Simulation summary

1. wurtzite GaN [P63mc], Sc atom occupying a Ga lattice site next to a B atom occupying a Ga lattice site, charge 0, Cs symmetry, local vibrational mode: the 3rd highest of 6, mostly of atoms other than the defect's B, in a phonon gap: DFT-r2SCAN fraction of the mode's kinetic energy on one N atom 1.75 Å from the defect B atom 0.41, fraction of the mode's kinetic energy on one N atom 1.65 Å from the defect B atom 0.15, fraction of the mode's kinetic energy on one N atom 1.64 Å from the defect B atom 0.15, fraction of the mode's kinetic energy localized on the defect's B atom 0.07, mode KE fraction on one nearby Sc 0.03, fraction of the mode's kinetic energy on one N atom 1.61 Å from the defect B atom 0.02